Calculated properties

| Compound | Space group | Theory | Remark | Electron effective mass [mₑ] | lab value |
|---|---|---|---|---|---|
| 2H-SiC | P63mc | HSE06 with spin-orbit coupling where it matters, over all directions | - | 0.34 | SiC (phase not stated): electron mass 0.6 m_e |
| trigonal Bi$_{2}$MnSe$_{4}$ | - | r2SCAN+rVV10 | - | 0.19 | - |
| cubic SrSnO$_{3}$ | - | HSE06 with spin-orbit coupling where it matters, over all directions | - | 0.24 | - |
| PrAsO4 | I41/a | HSE06 with spin-orbit coupling where it matters, over all directions | without spin-orbit coupling | 0.69 | - |
| HoMnO3 | Pnma | r2SCAN+rVV10 | - | 1.52 | - |
| Sc$_{2}$TeS$_{2}$ | Immm, no. 71 | r2SCAN+rVV10, without spin-orbit coupling, over all directions | - | 0.66 | - |
| MgGa$_{2}$SnN$_{4}$ | I$\bar{4}$2m, no. 121 | HSE06 with spin-orbit coupling where it matters, over all directions | - | 0.19 | - |
| Al$_{2}$TeS$_{5}$ | P1, no. 1 | r2SCAN+rVV10, without spin-orbit coupling, over all directions | - | 0.85 | - |
| InGa$_{2}$N$_{3}$ | Cmc2$_{1}$, no. 36 | r2SCAN, without spin-orbit coupling, over all directions | - | 0.14 | - |
| TlY$_{3}$O$_{6}$ | R$\bar{3}$, no. 148 | HSE06 with spin-orbit coupling where it matters, over all directions | - | 0.56 | - |
| AlTaO$_{3}$ | C2/m, no. 12 | r2SCAN | - | 1.22 | - |
| wurtzite-derived Zn$_{3}$WN$_{4}$ | - | r2SCAN+rVV10 | - | 1.09 | - |